Simulation summary

Formula  Symmetry  Case  Functional  Remark  Result
reaction Sc(acac)3* + H* → Sc(acac)2* + Hacac* on Al/Sc-terminated Al3Sc(111)  -  Hacac: acetylacetone (enol), acac: acetylacetonate  optB88-vdW//rev-vdW-DF2  the same calculation in rev-vdW-DF2 missed its lab check; DFT didn't follow the whole path  activation barrier from reactants adsorbed at infinite separation 2.09 eV
Ga1 N1  -  Cu_Ga center, charge 0, spin 1, about Cs symmetry, nucleus: Cu with 4 N at 1.96 to 1.99 Å, part of the defect and with the most spin  HSE06 hybrid DFT  not checked against measurements  CQ(⁶³Cu) -65.7 MHz; quadrupolar asymmetry parameter ηQ 0.19
the gas-phase dissociation AsHBr2 → AsBr2 + H  -  -  PBE0-D3(BJ)//ωB97X-D3(BJ)  not checked against measurements  dissociation energy at 0 K 2.64 eV
amorphous oxide of In and Ga in the atomic ratio 1:2  -  hydroxyl's O at interstitial H (charge -1; with two electrons trapped on metals)  HSE06 on r2SCAN geometries  such values missed their lab check; a learned potential made the glass; some sites may ionize in a larger cell; most sites include a lasting rearrangement of the glass; most sites are probably less stable than at charge +1  absolute value of C_Q(¹⁷O), averaged over 8 sites 5.94 MHz; ¹⁷O C_Q magnitude (min of 8 sites) 4.68 MHz; upper end of the range of ¹⁷O C_Q magnitudes across 8 sites 6.86 MHz; site-to-site variation in the absolute ¹⁷O quadrupole coupling constant C_Q (1σ, 8 sites) 0.74 MHz
reaction SiClCH3* → CH3* + SiCl* on Ru/Si-terminated CsCl-type RuSi(110)  -  -  rev-vdW-DF2  this method missed its lab check  activation energy (Ea) relative to the adsorbed reactant state 1.19 eV
the gas-phase dissociative ionization e⁻ + Si(nPr)F3 → SiF3 + nPr⁺ (rearranged) + 2 e⁻  -  -  ωB97M-V//ωB97X-D3(BJ)  not checked against measurements  thermochemical threshold at 0 K 11.35 eV
sublimation Ga2(mmp)2Cl4(s) → Ga2(mmp)2Cl4(g)  -  P21/c phase, molecular solid, 2 formula units in each primitive cell  rev-vdW-DF2  this method missed its lab check on differences between like compounds; this functional's sublimation energies depend on the pseudopotentials  magnitude of the static lattice energy (vibrations neglected) 144.0 kJ/mol; molar enthalpy of sublimation at T = 298 K 139.0 kJ/mol; energy cost of breaking up the lattice into free molecules without geometry relaxation 147.1 kJ/mol; negative of the monomer deformation energy in the crystal (−E_def) -3.1 kJ/mol
amorphous InGaZnO4  -  O atom (bonded to 1 In, 1 Ga and 1 Zn; 3.53 Å from the defect) at an O vacancy holding one H (charge -1; as H on metal; the missing O was bonded to 1 In and 3 Zn; nearest metals In at 1.4 Å, Zn at 2.2 Å, Zn at 2.4 Å, Zn at 3.0 Å and In at 3.2 Å)  LAK on r2SCAN geometries  such values missed their lab check; a learned potential made the glass; metals trap two of the electrons, and in HSE06 such forms are almost never as stable as charge +1; includes a lasting rearrangement of the glass  C_Q(¹⁷O) 3.71 MHz
Zn in place of one Si atom 0.6 Å below the Si-terminated hexagonal MoSi2(10-11) surface  -  -  rev-vdW-DF2  this method missed its lab check on pure metals  E_sub (Zn replacing Si, solid Zn and Si as references) 0.40 eV; segregation energy ΔE_seg referenced to a like site 4.5 Å beneath the surface (negative values favour this site) -0.48 eV
gaseous ZnHEt  -  name: ethylhydridozinc  binary-encounter-Bethe (BEB) theory on Hartree-Fock orbitals with an ωB97M-V threshold  not checked against measurements  electron-impact ionisation rate coefficient for Maxwellian electrons at kT = 2 eV 2.5e-16 m³/s; electron-impact ionisation rate coefficient for Maxwellian electrons at kT = 3 eV 2e-15 m³/s; electron-impact ionisation rate coefficient for Maxwellian electrons at kT = 5 eV 1.2e-14 m³/s; electron-impact ionisation rate coefficient for Maxwellian electrons at kT = 10 eV 6.3e-14 m³/s
O1 Zn1  -  Cu_Zn–Li_Zn pair, lowest-energy configuration for each charge state  DD-r2SCAN  not checked against measurements  E(-/0) - E_VBM 1.09 eV; dε(0/-1)/dP, referenced to the VBM 0 meV/GPa; rate of change with pressure of EC − ET for the (0/-1) level 16 meV/GPa
cubic BAs  -  vacancy on B's site, defects of charge -3 at 1 × 10²⁰ cm⁻³, no scattering by free electrons or holes  r2SCAN + T-matrix and Boltzmann transport  this method missed its lab check on dopants that give free carriers; a lower structure may have been missed; this charge state may not be the stable one  κ_lat(200 K) 157 W/mK; κ_lat(400 K) 92.6 W/mK; κ_lat(600 K) 72.8 W/mK
dissociative (e,2e) ionization of gas-phase RuI2(CO) to CO⁺ and neutral RuI2  -  -  ωB97M-V//ωB97X-D3(BJ)  not checked against measurements  thermochemical threshold at 0 K 15.60 eV
Ir(111) with adsorbed CH3CC  -  -  rev-vdW-DF2  -  Bader net charge Q_ads -0.36 e; ΔΦ upon adsorption (1 adsorbate per 1.03 nm²) -0.65 eV; largest harmonic frequency of the adsorbed species 3018 cm⁻¹
Al1 As1  -  B_As center, defects of charge -2 at 1 × 10²⁰ cm⁻³, no scattering by free electrons or holes  HSE06 (partly with r2SCAN force constants) + T-matrix and Boltzmann transport  the same calculation in r2SCAN missed its lab check on dopants that give free carriers; the defect's scattering is probably a little low  lattice thermal conductivity (T = 300 K, boundary mean free path Λb = 20 nm) 7.29 W/mK; lattice thermal conductivity (T = 300 K, boundary mean free path Λb = 100 nm) 16.5 W/mK; lattice thermal conductivity (T = 300 K, boundary mean free path Λb = 1000 nm) 33.9 W/mK
Mo  Im-3m  Ru diffusion via vacancies, on the Mo sublattice, in a pair with one Mo vacancy  optB86b-vdW on r2SCAN geometries  not checked against measurements  migration energy for three-dimensional diffusion 1.09 eV; highest transition-state energy among the impurity hops, referenced to the ground-state impurity–vacancy complex 0.94 eV; solute–vacancy binding enthalpy at 0 K (positive when the pair is bound) 0.38 eV
beta-Ga2O3  C2/m  C_O–C_O pair, -1 charge state, total spin 1/2, 3-fold coordinated O site (mean O–Ga distance 1.87 Å) and 3-fold coordinated O site (mean O–Ga distance 1.87 Å), approximate point group C_2h  PBEsol on HSE06 geometries  -  N↑ − N↓ summed over all C atoms 0.53 electrons; N↑ − N↓ summed over all Ga atoms 0.27 electrons; N↑ − N↓ summed over all O atoms 0.20 electrons
bare (0001) face of cobalt  -  bis(ethylcyclopentadienyl)ruthenium adsorbed on a full inhibitor layer of acetylacetone (enol) (bound by Hacac → C5H7O2* + ½ H2; 2.7 per nm²), in-plane cell area 1.47 nm²  transition-state theory on r2SCAN+rVV10  not checked against measurements; with estimated vibrations  Ea(molecular desorption, 250 °C) in the Arrhenius rate law 0.66 eV; base-10 logarithm of the Arrhenius A factor for non-dissociative desorption in s⁻¹ at 250 °C 18.2; log10 of the rate constant for non-dissociative desorption in s⁻¹ at 150 °C 10.3; log10 of the rate constant for non-dissociative desorption in s⁻¹ at 250 °C 11.9; log10 of the rate constant for non-dissociative desorption in s⁻¹ at 350 °C 12.9
amorphous In-Ga-Zn-O (In:Ga:Zn = 3:1:2)  -  O atom (bonded to 2 In, 1 Ga and 1 Zn at 1.98 to 2.26 Å), undefected host, quenched structure no. 6  r2SCAN meta-GGA  such values missed their lab check; a learned potential made the glass; the sign means little, as η is near 1  C_Q(¹⁷O) -1.05 MHz; ηQ 0.92
amorphous In-Ga-Zn-O (In:Ga:Zn = 1:1:2)  -  In atom (bonded to 5 O; 3.10 Å from the defect) at interstitial H (charge -1; as a hydroxyl; nearest metals Ga at 2.3 Å, Zn at 2.4 Å, Zn at 2.5 Å, Zn at 2.5 Å and In at 3.1 Å)  r2SCAN meta-GGA  not checked against measurements; a learned potential made the glass; it may ionize in a larger cell; metals trap two of the electrons, and in HSE06 such forms are almost never as stable as charge +1; without the cell's charged background, about 0.2 eV higher per unit of positive charge; with the core hole its sign may differ  ΔEB(In 1s, initial state) with respect to the pristine-film In average 0.19 eV; In 1s BE shift (initial state only, same atom, defective minus pristine) 0.07 eV
gas-phase dissociative electron attachment e⁻ + CH2=CMeCOOMe → CH3C(CH2)C(O)OCH2 + H⁻  -  parent molecule: methyl methacrylate  ωB97M-V//ωB97X-D3(BJ)  not checked against measurements; a structure keeps a stray imaginary mode  thermochemical threshold at 0 K 3.41 eV
Mn at the Σ7 STGB (boundary plane (21-30), tilt axis [0001]) in hcp Ru  -  1.64 at/nm² of solute  DFT (PBEsol)  the same calculation in r2SCAN missed its lab check  solute segregation energy from its most stable site in bulk Ru to the most favourable segregation site (negative for exothermic segregation) -0.16 eV
surface reaction CH2C(O)CHCHCHCH* + O* ⟶ CH2C(O)CHCCHCH* + OH* on the Rh(111) slab  -  -  rev-vdW-DF2  not checked against measurements  ΔE_rxn (species adsorbed separately) 0.22 eV
B2 Zr1  P6/mmm  slip by 1/3[11-20] on (0001), slip between atomic layers separated by 1.78 Å  r2SCAN meta-GGA  not checked against measurements  unstable stacking energy, atoms relaxed only perpendicular to the fault plane 3431 mJ/m²; normalized displacement at the GSFE curve maximum, with atoms relaxed only normal to the fault plane 0.5; maximum restoring stress, relaxation along the plane normal only 38.25 GPa
the aqueous cleavage of the Si-C bond of SiF3-CH3 (a cluster model of a low-k organosilicate) by F⁻  -  2 further explicit waters, etchant at 1 mol/L, associative path  r2SCAN-D4/SMD//B3LYP-D4  this method missed its lab check; no saddle was found, so a constrained structure stands in for it; in ωB97M-V/SMD it lies below a neighboring minimum, so is no barrier from that side  Gibbs free energy of the first transition state (Si-F bond formation) relative to the separated reactants at 25 °C 27.8 kJ/mol
CoO + Cl channel of gas-phase CoOCl dissociation  -  -  B2GP-PLYP-D3(BJ)//ωB97X-D3(BJ)  not checked against measurements; spin-contaminated  dissociation energy at 0 K 4.71 eV
acid dissociation [Ru(NH3)(H2O)5]²⁺ ⇌ [Ru(NH3)(OH)(H2O)4]⁺ + H⁺ in water  -  -  ωB97M-V/SMD//B3LYP-D4 with 12 explicit outer waters plus a DLPNO-CCSD(T) correction found without them  the same calculation in ωB97M-V/SMD missed its lab check; the method's mean absolute error on like measurements is 1.9 log units  acid ionization constant (pK_a) at 25 °C 8.8
Si(100)-(2×1):H with one H on each dimer atom  -  etch step (*Si)2(*SiH)GeF + HF(g) → (*Si)(*SiH)GeF2 + *SiH (HF breaking the Ge-Si back bond; Ge in place of the reacting Si atom), 1.18 nm² slab cell  transition-state theory on HSE06-D3(BJ)//r2SCAN+rVV10  r2SCAN+rVV10 missed its lab check on barriers  log10(rate/s⁻¹) per free site, from the gas at 1 Torr and 25 °C -21.4; log10(rate/s⁻¹) per free site, from the gas at 1 Torr and 250 °C -10.9; log10(rate/s⁻¹) per free site, from the gas at 1 Torr and 600 °C -5.2; log10 of the rate constant (s⁻¹) from the adsorbed state at 25 °C -19.0; log10 of the rate constant (s⁻¹) from the adsorbed state at 250 °C -5.4; log10 of the rate constant (s⁻¹) from the adsorbed state at 600 °C 1.8
bare W(110)  -  reaction GeH4 → GeH3* + H* (dissociative adsorption), 1.13 nm² cell  rev-vdW-DF2//r2SCAN+rVV10  not checked against measurements; other bonds change too  product energy referenced to the separated reactants -4.18 eV
Cl-doped β-Ga2O3 (C2/m, 2.78% of O sites substituted, 1.6×10²¹ cm⁻³)  -  neutral dopant in a periodic supercell, site coordinated by 3 Ga (1 tetrahedral), undoped r2SCAN lattice parameters, Cs site symmetry, without SOC  LAK on r2SCAN geometries  the same calculation in HSE06 missed its lab check  computed ΔEg on doping (host-like band edges) 0.013 eV
gaseous Ir(acac)⁻  -  quartet, anion of: (acetylacetonato)iridium  ωB97M-V//ωB97X-D3(BJ)  a ground state's spin is unsure  Eel(doublet) − Eel(quartet) 0.14 eV
CsCl-type LaAg  Pm-3m  r2SCAN structure  HSE06 + Boltzmann transport with a constant mean free path  not checked against measurements; the lattice has imaginary phonons at 295 K in one or more functionals  orbital contribution to the transverse MR ratio (3-axis avg., B·λ = 100 T·nm) 0.29 %; orbital contribution to the transverse MR ratio (3-axis avg., B·λ = 1000 T·nm) 17 %; longitudinal orbital magnetoresistance Δρ/ρ at Bℓ = 100 T nm, averaged over three axes 0.085 %; longitudinal orbital magnetoresistance Δρ/ρ at Bℓ = 1000 T nm, averaged over three axes 2.6 %